Computed values

crystal, symmetry, system, theory, remark, result, measured
CeNi2Si2 (cerium nickel silicide), I4/mmm, -, HISS, -, calculated band gap 0.00 eV, "band gap 0 eV (a metal, no gap)"
In6AlP4As3, Cm, -, HSE06, -, calculated widest gap near the Fermi level 0.965 eV; calculated gap between filled and empty levels 0.965 eV, -
TaWV2S8 (tantalum tungsten vanadium sulfide), P-6m2, "neutral H in an interstitial position, 36-atom cell, from the pure elements", rVV10, -, formation energy 0.05 eV, -
nickel germanide(10-10), P6/mmm, 5.7 Å film, LDA, doubtful: it includes the strain energy of another functional's geometry, surface energy 1.74 J/m², -